crystal  space group  system  method  isotropic HFCC for ¹³C [MHz]  ¹³C anisotropic hyperfine parameter b (A∥ = a + 2b) [MHz]  Voronoi atomic spin population ρ [electrons]  Ns↑ − Ns↓ in the atom's PAW sphere [electrons]  p contribution to the site's PAW-sphere spin magnetisation [electrons]
4H-SiC  No. 186  V_C-V_Si associate, 4H polytype, charge -3, spin 1/2, on the hexagonal site of C and the quasi-cubic site of Si, about Cs symmetry, nucleus: C with 4 Si at 1.87 to 1.90 Å, 4.82 Å from the atom with the most spin, mean of 2 alike  DFT-HSE06  29.0  3.05  0.035  0.004  0.015